First-principles data

Calculations on NH2 adsorbed on Rh(111) precovered with 4.0 Cl per nm² (1.01 nm² cell) with rev-vdW-DF2 yield a shortest interfacial N–Rh bond, adsorbate N to surface Rh of 2.06 Å and a length of the N–H bond in the adsorbed state of 1.02 Å.